DFT results

Zn3GaO4 (space group I-42m), neutral H in an interstitial position, 32-atom simulation cell, with respect to the elemental phases by r2SCAN -> formation energy 0.18 eV
NbMoN2 (space group P63/mmc), (11-20) face, 4.3 Å thick film by r2SCAN -> mean distance to the nearest neighbour 2.081 Å, distance between the film's outermost nuclei 2.762 Å, shortest distance between two atoms 2.038 Å
WAlO4 (space group C2/m), (110) face, 14.5 Å thick film by r2SCAN+rVV10 -> computed band gap 1.08 eV
MnPt5 (space group C2/m) by PBEsol (remark: not the ground state) -> longitudinal speed of sound in a polycrystal 4.336 km/s, transverse speed of sound in a polycrystal 2.066 km/s, elastic Debye temperature 282.2 K
Fe2PtNi (space group R-3m), (11-20) face, 6.5 Å thick film by HSE12s -> density of states within about 0.2 eV of the Fermi level 0.160 states/eV per atom, spin polarisation near the Fermi level 20.34 %, largest spin moment on one atom 3.519 μB
Cs2CrHg2Br4 (space group I4/mmm), Cd substituting for Hg, 1 in 8 by r2SCAN -> lattice constant a 8.232 Å, lattice constant c 9.276 Å, mean distance from the doped site to its 2 nearest neighbours 3.096 Å, change in volume per atom -0.040 %
Mo4C3Si (space group Pmm2), B dopant on a C site (site 2 of 3), doped with 16.7% boron by PBEsol -> density of states within about 0.4 eV of the Fermi level 0.440 states/eV per atom
cubic K2GeF6 by WC -> computed smallest direct gap 6.365 eV
Ta4Mn (space group I4/m), (110) face, 5.1 Å thick film by r2SCAN+rVV10 -> surface energy 3.27 J/m2
VPd3 (space group Pm-3m) by PBEsol -> lowest optical phonon at the zone centre (negative if imaginary) 142.1 cm⁻¹
Ti4W4Co4Ni3Pt (space group Immm) by PBEsol -> formation energy -0.17 eV/atom
Ca2Ag4ZnAl3 (space group P-4m2), neutral Ag vacancy defect (site 3 of 3), 30-atom simulation cell, with respect to the elemental phases by HSE06 (remark: doubtful: it includes the strain energy of another functional's geometry) -> formation energy 0.80 eV
BaMgLa2O5 (space group Immm), neutral Ba vacancy, 45-atom cell by PBEsol+D3(BJ) -> net spin moment of the cell 2 μB, largest spin moment on one atom 0.112 μB
alpha-AgVO3, (001) face, 5.3 Å thick film by HISS -> computed smallest direct gap 4.057 eV
Cd2Zn3SSe4 (space group C2), (100) face, 9.1 Å thick film by HSE06 -> ionization potential 6.04 eV
α-cristobalite GeO2 (space group P41212), Fe dopant on a Ge site, 1 out of 8 by PBEsol -> substitution energy 2.59 eV